First-principles data

tetragonal DyNi2P2 (space group I4/mmm), yttrium substituting for dysprosium (Y_Dy), site fraction 1/5
functional: SevenNet-l3i5 (machine-learned potential)
substitution energy: 0.02 eV

cubic PdSe2 (space group Pa-3), oxygen substituting for selenium (O_Se), site fraction 1/16
functional: HSE06
substitution energy: 0.14 eV

rhombohedral Mo3N2 (space group R-3m), phosphorus substituting for nitrogen (P_N), site fraction 1/14
functional: LDA
remark: doubtful: it includes the strain energy of another functional's geometry
substitution energy: 2.41 eV

D03 Fe3Si, gold substituting for silicon (Au_Si), site fraction 1/8
functional: r2SCAN
substitution energy: 2.12 eV

hexagonal MoCo6Al (space group P-6m2), nickel substituting for cobalt (Ni_Co) (site 2 of 2), site fraction 1/18
functional: SOGGA
remark: doubtful: it includes the strain energy of another functional's geometry
substitution energy: -0.19 eV

orthorhombic Cu2GeS2Se (space group Imm2), magnesium substituting for copper (Mg_Cu), site fraction 1/10
functional: MACE-MPA-0 (machine-learned potential)
substitution energy: -1.67 eV

hexagonal MgY2N (space group P63/mmc), cobalt substituting for magnesium (Co_Mg), site fraction 1/8
functional: r²SCAN+rVV10
remark: doubtful: it includes the strain energy of another functional's geometry
substitution energy: 1.07 eV

orthorhombic ordered Cd0.5Zn0.5Se0.5Te0.5 (space group I212121), bismuth substituting for selenium (Bi_Se) (site 2 of 2), site fraction 1/8
functional: HSE06
remark: doubtful: it includes the strain energy of another functional's geometry
substitution energy: 2.55 eV

Sc4ZnS2 (space group P21/m), Cl substituting for S, 1 in 8
functional: LDA
remark: doubtful: it includes the strain energy of another functional's geometry
substitution energy: 1.14 eV

tetragonal CaCo4P2 (space group P42/mnm), yttrium substituting for calcium (Y_Ca), site fraction 1/4
functional: PET-MAD-S 1.6 (machine-learned potential)
substitution energy: -1.07 eV

orthorhombic HfCoSi (space group Pnma), cadmium substituting for hafnium (Cd_Hf), site fraction 1/8
functional: vdW-DF-C09
remark: doubtful: it includes the strain energy of another functional's geometry
substitution energy: 2.58 eV

tetragonal La2Ni4GeP3 (space group P-4m2), silicon substituting for germanium (Si_Ge), site fraction 1/4
functional: r2SCAN
substitution energy: -0.31 eV

orthorhombic B5N4P (space group Imm2), oxygen substituting for nitrogen (O_N) (site 2 of 2), site fraction 1/20
functional: HSE06
remark: doubtful: it includes the strain energy of another functional's geometry
substitution energy: 1.65 eV

cubic LaRhSi (space group P213), gallium substituting for silicon (Ga_Si), site fraction 1/8
functional: PBEsol
substitution energy: 0.95 eV

orthorhombic ordered Mg0.5Zn1.5LaIn2 (space group C222), cadmium substituting for indium (Cd_In) (site 2 of 3), site fraction 1/12
functional: LDA
remark: doubtful: it includes the strain energy of another functional's geometry
substitution energy: 0.20 eV

monoclinic Ga7PAs2Sb4 (space group Cm), silicon substituting for arsenic (Si_As) (site 2 of 2), site fraction 1/6
functional: LDA
remark: doubtful: it includes the strain energy of another functional's geometry
substitution energy: 0.97 eV

A15 Ta3Au (space group Pm-3n), zinc substituting for gold (Zn_Au), site fraction 1/8
functional: vdW-DF3-opt2
remark: doubtful: it includes the strain energy of another functional's geometry
substitution energy: 0.16 eV

cubic RhInBi (space group F-43m), copper substituting for rhodium (Cu_Rh), site fraction 1/8
functional: PBEsol
remark: doubtful
substitution energy: 0.72 eV

cubic MgZrRhAl (space group F-43m), silicon substituting for aluminum (Si_Al), site fraction 1/8
functional: MS1
remark: doubtful: it includes the strain energy of another functional's geometry
substitution energy: 0.99 eV

α2-Ti3Al, silver substituting for titanium (Ag_Ti), site fraction 1/18
functional: r2SCAN
substitution energy: 0.89 eV

monoclinic ordered AlAs0.5Sb0.5 (space group Pm), indium substituting for aluminum (In_Al) (site 1 of 6), site fraction 1/12
functional: r2SCAN
substitution energy: 0.41 eV

tetragonal Ba2Au4Ga3Sb (space group P-4m2), germanium substituting for antimony (Ge_Sb), site fraction 1/4
functional: N12
remark: doubtful: it includes the strain energy of another functional's geometry
substitution energy: 0.22 eV

monoclinic In2TiF6 (space group C2/m), chlorine substituting for fluorine (Cl_F) (site 1 of 2), site fraction 1/18
functional: LDA
remark: doubtful: it includes the strain energy of another functional's geometry
substitution energy: 2.29 eV

RbScTe2 (space group R3m), Se substituting for Te (site 2 of 2), 1 in 14
functional: PBEsol
substitution energy: -0.60 eV

hexagonal Ti5P3 (space group P63/mcm), tantalum substituting for titanium (Ta_Ti) (5-fold site), site fraction 1/20
functional: vdW-DF-cx
remark: doubtful: it includes the strain energy of another functional's geometry
substitution energy: 0.77 eV

orthorhombic Ca2Al2O5 (space group Ima2), phosphorus substituting for oxygen (P_O) (site 3 of 3), site fraction 1/20
functional: SevenNet-l3i5 (machine-learned potential)
substitution energy: 6.43 eV

monoclinic Y4PSe2S (space group P2/m), chlorine substituting for sulfur (Cl_S), site fraction 1/4
functional: LDA
remark: doubtful: it includes the strain energy of another functional's geometry
substitution energy: 1.53 eV

trigonal Ta2CrC3 (space group P-3m1), hafnium substituting for chromium (Hf_Cr), site fraction 1/8
functional: SevenNet-0 (machine-learned potential)
substitution energy: -1.94 eV

chalcopyrite AgInS2 (space group I-42d), Si substituting for Ag, 1 in 10
functional: AM05
remark: doubtful: it includes the strain energy of another functional's geometry
substitution energy: 2.09 eV

orthorhombic ordered Ga0.5Al0.5P0.25As0.75 (space group Amm2), indium substituting for aluminum (In_Al) (next to 2 As and 2 P), site fraction 1/8
functional: r2SCAN
substitution energy: 0.62 eV

Pb7S2Se3Te2 (space group P-1), Cl substituting for Se (site 1 of 2), 1 in 6
functional: BEEF-vdW
remark: doubtful: it includes the strain energy of another functional's geometry
substitution energy: -0.36 eV

hexagonal VWRh6 (space group P-6m2), niobium substituting for vanadium (Nb_V), site fraction 1/6
functional: GAM
remark: doubtful: it includes the strain energy of another functional's geometry
substitution energy: -0.57 eV